Li2PbMnF6 (R3) | r2SCAN+U | energy barrier for polarization reversal: 47.5 meV per atom